First-principles data

formula, space group, system, functional, remark, surface energy γ [J/m^2], experiment
Ca3Ag2Ge4(010) slab, No. 12, film 8.7 angstroms in thickness, PBEsol, -, 0.9, -
AlB2P2As(100) slab, No. 119, film 3.4 angstroms in thickness, HSE12, doubtful: it includes the strain energy of another functional's geometry, 0.8, -
TaMnFeSn(110) slab, No. 216, film 6.4 angstroms in thickness, r2SCAN+rVV10, -, 1.7, -
In8Sn3(100) slab, No. 12, film 10.2 angstroms in thickness, r2SCAN, -, 0.3, -
TiTa2NbMo4(11-20) slab, No. 166, film 4.5 angstroms in thickness, HSE06, doubtful: it includes the strain energy of another functional's geometry, 2.8, -
Sc5HfZn6(010) slab, No. 65, film 20.9 angstroms in thickness, r2SCAN+SOC, doubtful: it includes the strain energy of another functional's geometry, 1.5, -
LaPdGaAl, R3m, "(11-20) surface, 8.5 Å film", r2SCAN+SOC, -, 1.3, -
Cu8Se(100) slab, No. 139, film 7.8 angstroms in thickness, PBEsol, -, 1.3, -
YHfPt4Ga2(11-20) slab, No. 187, film 8.6 angstroms in thickness, PBEsol, -, 1.7, -
Hf2MnRh(110) slab, No. 225, film 9.0 angstroms in thickness, CHGNet 0.3.0 (machine-learned potential), -, 1.1, -
L10 CoNi(110) slab, No. 123, film 8.6 angstroms in thickness, r2SCAN+SOC, doubtful: it includes the strain energy of another functional's geometry, 2.5, -
MgSc4Al5, P4/mmm, "(101) surface, 12.5 Å film", LDA, doubtful: it includes the strain energy of another functional's geometry, 1.6, -
BaWN3(110) slab, No. 12, film 14.9 angstroms in thickness, r2SCAN+SOC, doubtful: it includes the strain energy of another functional's geometry, 0.7, -
BiSO3F(010) slab, No. 11, film 14.2 angstroms in thickness, HSEsol+SOC, doubtful: it includes the strain energy of another functional's geometry, 0.2, -
AlGeP, P3m1, "(11-20) surface, 9.8 Å film", HSE06, doubtful: it includes the strain energy of another functional's geometry, 1.0, -
Hf4FeGa(101) slab, No. 124, film 8.3 angstroms in thickness, MS1, doubtful: it includes the strain energy of another functional's geometry, 2.0, -
HfFeGe(001) slab, No. 139, film 13.1 angstroms in thickness, SevenNet-0 (machine-learned potential), -, 1.4, -
MgZn3SeTe3, Cm, "(010) surface, 4.3 Å film", PET-OMAD-S (machine-learned potential), -, 0.3, -
Pd4Au7(100) slab, No. 2, film 9.6 angstroms in thickness, LDA, doubtful: it includes the strain energy of another functional's geometry, 1.8, -
ZrNbN, P4/nmm, "(100) surface, 9.9 Å film", PET-OMat-S (machine-learned potential), -, 2.1, -
CoAg2Al2(110) slab, No. 107, film 14.6 angstroms in thickness, r2SCAN+rVV10, doubtful: it includes the strain energy of another functional's geometry, 1.5, -
InP(100) slab, No. 136, film 14.3 angstroms in thickness, PBEsol, -, 0.5, "InP (F-43m): surface energy 0.86 J/m² ((110) face, fracture surface energy)"
Pt6Zn8Al(10-11) slab, No. 148, film 11.7 angstroms in thickness, HSE06, doubtful: it includes the strain energy of another functional's geometry, 1.3, -
Ti2NiAs(001) slab, No. 11, film 13.1 angstroms in thickness, SCAN+rVV10, doubtful: it includes the strain energy of another functional's geometry, 2.2, -
Sc2S3(010) slab, No. 15, film 5.4 angstroms in thickness, r2SCAN+D3(BJ), -, 0.8, -
Pt(111) slab, -, film 9.0 angstroms in thickness, SevenNet-l3i5 (machine-learned potential), -, 1.3, Pt (Fm-3m): mean surface energy 2.28 J/m² (solid at melting point)
PdBiSe(001) slab, No. 198, film 9.6 angstroms in thickness, PBEsol, -, 0.6, -
CaMg2P2O8, P-3, "(10-11) surface, 7.7 Å film", AM05, doubtful: it includes the strain energy of another functional's geometry, 0.5, -
CrNi4, I4/m, "(110) surface, 11.7 Å film", MACE-MPA-0 (machine-learned potential), -, 2.9, -
Sc4Ag2CuAl(11-20) slab, No. 166, film 11.8 angstroms in thickness, PET-OMat-S (machine-learned potential), -, 1.1, -
MnHgSe2(11-20) slab, No. 166, film 10.0 angstroms in thickness, PET-OMat-S (machine-learned potential), -, 0.4, -
BaAg4Zn4(001) slab, No. 87, film 9.1 angstroms in thickness, PET-MAD-S 1.6 (machine-learned potential), -, 0.8, -